## Bi4Th3O8S4 (space group I4/mmm)
r2SCAN+rVV10 results
electron mass in the lightest direction: 0.16 mₑ
density-of-states mass of the electrons: 1.10 mₑ
electrons' distance to the next band at their edge: 0.13 eV
electrons' least distance to the next band, among the states near their edge: 0.00 eV
hole mass in the lightest direction: 0.13 mₑ
density-of-states mass of the holes: 1.01 mₑ

## NaBiO2 (space group C2/c)
r2SCAN results
electron mass in the lightest direction: 0.28 mₑ
electron mass in the heaviest direction: 0.82 mₑ
density-of-states mass of the electrons: 0.45 mₑ
electrons' distance to the next band at their edge: 1.66 eV
electrons' least distance to the next band, among the states near their edge: 1.59 eV
distance from the electrons' edge to the other spin's: 0.00 eV

## NiTiN2 (space group I4_1/amd)
r2SCAN results
electron mass in the lightest direction: 1.44 mₑ
electron mass in the heaviest direction: 5.21 mₑ
density-of-states mass of the electrons: 2.28 mₑ
electrons' distance to the next band at their edge: 0.17 eV
electrons' least distance to the next band, among the states near their edge: 0.11 eV
hole mass in the lightest direction: 0.53 mₑ

## CaMgCu2As2 (space group P4/nmm)
a calculation of effective masses (r2SCAN on HSE06's structure, without spin-orbit coupling) results
electron mass in the lightest direction: 0.67 mₑ
electron mass in the heaviest direction: 1.27 mₑ
density-of-states mass of the electrons: 1.85 mₑ
electrons' distance to the next band at their edge: 0.03 eV
electrons' least distance to the next band, among the states near their edge: 0.00 eV
mean hole mass: 0.22 mₑ